DFT results

CsPbBiCl6 (space group P312) by DFT-PBEsol -> bulk modulus 11 GPa
CsAgRuBr6 (space group P312) by PET-OMat-S (machine-learned potential) -> bulk modulus 11 GPa
Mg4Se3S (space group R3m) by DFT-HSE06 -> bulk modulus 38 GPa
Rb2MgCl2Br2 (space group I4/mmm) by DFT-PBEsol -> bulk modulus 21 GPa